Calculated properties

Copper incorporated on the titanium sublattice in A15 Ti$_{3}$Ir (1 in 24) was studied in HSE06, where its density of states within about 0.4 eV of the Fermi energy equals 0.782 states/eV per atom.
Nickel incorporated on the silicon sublattice in Y$_{3}$FeAl$_{3}$Si$_{2}$ (P$\bar{6}$2m) (1 in 6) was studied in r²SCAN+rVV10, where its density of states within about 0.4 eV of the Fermi energy equals 0.558 states/eV per atom.
Within HSE06, nickel incorporated on the palladium sublattice (site 3 of 4) in keithconnite (Pd$_{20}$Te$_{7}$) (1 in 20) is found to have a density of states within about 0.4 eV of the Fermi energy of 0.331 states/eV per atom.
Antimony incorporated on the tin sublattice in ScRuPtSn (I$\bar{4}$m2) (1 in 8) was studied in TPSS, where its density of states within about 0.4 eV of the Fermi energy equals 0.311 states/eV per atom.